CaF2 (111) on Na2Te (111) by r2SCAN+rVV10 -> work per unit area to separate the interface into two free surfaces 0.259 J m-2, shortest nearest-neighbor distance across the interface 2.27 Å, interface dipole potential step ΔV -0.0537 eV
hexagonal Co (0001) on Si (111) by r2SCAN+rVV10 (remark: this method failed a lab check: work of separation) -> work per unit area to separate the interface into two free surfaces 3.50 J m-2
Fm-3m Al(100) on Fm-3m CrN(100) by r2SCAN+rVV10 (remark: this method failed a lab check: work of separation) -> work per unit area to separate the interface into two free surfaces 1.83 J m-2
MoO3 (100) on Si (110) by r2SCAN+rVV10 -> work per unit area to separate the interface into two free surfaces 1.81 J m-2, shortest nearest-neighbor distance across the interface 1.64 Å, interface dipole potential step ΔV 1.54 eV
CdCl2 (0001) on AlGa3N4 (010) [wurtzite (11-20)] by r2SCAN+rVV10 -> work per unit area to separate the interface into two free surfaces 0.243 J m-2, shortest nearest-neighbor distance across the interface 2.98 Å, interface dipole potential step ΔV -0.205 eV
SrF2 (111) on Ba2ZrO4 (001) by r2SCAN+rVV10 -> work per unit area to separate the interface into two free surfaces 0.430 J m-2, shortest nearest-neighbor distance across the interface 2.67 Å, interface dipole potential step ΔV 0.628 eV
F-43m GaSb(110) on P-3m1 BaMg2Bi2(0001) by r2SCAN+rVV10 -> work per unit area to separate the interface into two free surfaces 0.563 J m-2, shortest nearest-neighbor distance across the interface 2.73 Å, interface dipole potential step ΔV 0.759 eV
P63/mmc InSe(0001) on Pnma YCuS2(001) by r2SCAN+rVV10 -> work per unit area to separate the interface into two free surfaces 0.286 J m-2, shortest nearest-neighbor distance across the interface 2.45 Å, interface dipole potential step ΔV -0.353 eV
Fm-3m Pt(110) on Pnma CaSnO3(100), fit 2 by r2SCAN+rVV10 (remark: this method failed a lab check: work of separation) -> work per unit area to separate the interface into two free surfaces 2.24 J m-2
AuSn (0001) on BeS (110) by r2SCAN+rVV10 (remark: this method failed a lab check: work of separation) -> work per unit area to separate the interface into two free surfaces 0.102 J m-2
Fm-3m KBr(100) on P21/c ZrO2(11-1) by r2SCAN+rVV10 -> work per unit area to separate the interface into two free surfaces 0.417 J m-2, shortest nearest-neighbor distance across the interface 2.61 Å, interface dipole potential step ΔV -0.755 eV
Sc2Si2O7 (110) on In2Si2O7 (110) by r2SCAN+rVV10 -> work per unit area to separate the interface into two free surfaces 2.43 J m-2, shortest nearest-neighbor distance across the interface 2.09 Å, interface dipole potential step ΔV 0.0221 eV
P42/mnm IrO2(100) on Pnma Ru2Si(010) by r2SCAN+rVV10 -> work per unit area to separate the interface into two free surfaces 3.34 J m-2, shortest nearest-neighbor distance across the interface 1.68 Å, junction contact potential 1.16 eV
Pm-3m Ba3SnO(100) on C2/m CuAl(001), fit 4 by r2SCAN+rVV10 -> work per unit area to separate the interface into two free surfaces 1.78 J m-2, shortest nearest-neighbor distance across the interface 2.55 Å, junction contact potential -1.44 eV
CdCl2 (0001) on TiO2 (101) (I41/amd) by r2SCAN+rVV10 -> work per unit area to separate the interface into two free surfaces 0.290 J m-2, shortest nearest-neighbor distance across the interface 2.21 Å, interface dipole potential step ΔV 0.238 eV
In4Te3 (100) on MgTe (10-10) by r2SCAN+rVV10 -> work per unit area to separate the interface into two free surfaces 0.417 J m-2, shortest nearest-neighbor distance across the interface 2.83 Å, interface dipole potential step ΔV -0.417 eV
Fm-3m TiC(100) on P6/mmm VB2(10-12) by r2SCAN+rVV10 -> work per unit area to separate the interface into two free surfaces 4.05 J m-2, shortest nearest-neighbor distance across the interface 1.67 Å, junction contact potential 0.712 eV
KF (100) on CaF2 (110) by r2SCAN+rVV10 -> work per unit area to separate the interface into two free surfaces 0.819 J m-2, shortest nearest-neighbor distance across the interface 2.35 Å, interface dipole potential step ΔV -1.25 eV
P42/mnm SnO2(100) on Pmn21 Cu3AsS4(110) by r2SCAN+rVV10 -> work per unit area to separate the interface into two free surfaces 0.321 J m-2, shortest nearest-neighbor distance across the interface 2.20 Å, interface dipole potential step ΔV 0.916 eV
NaCl (100) on MgSiAs2 (001) by r2SCAN+rVV10 -> work per unit area to separate the interface into two free surfaces 0.210 J m-2, shortest nearest-neighbor distance across the interface 2.42 Å, interface dipole potential step ΔV -0.753 eV
PdCu3 (110) on AgI (110) by r2SCAN+rVV10 (remark: this method failed a lab check: work of separation) -> work per unit area to separate the interface into two free surfaces 1.52 J m-2
SrF2 (110) on SrP (10-10) by r2SCAN+rVV10 -> work per unit area to separate the interface into two free surfaces 0.837 J m-2, shortest nearest-neighbor distance across the interface 2.40 Å, interface dipole potential step ΔV -1.74 eV
NaF (100) on AgI (100) by r2SCAN+rVV10 -> work per unit area to separate the interface into two free surfaces 0.202 J m-2, shortest nearest-neighbor distance across the interface 2.61 Å, interface dipole potential step ΔV -0.885 eV
Fm-3m Li2S(111) on I222 Ag2BaSnS4(010) by r2SCAN+rVV10 -> work per unit area to separate the interface into two free surfaces 0.289 J m-2, shortest nearest-neighbor distance across the interface 2.41 Å, interface dipole potential step ΔV -0.399 eV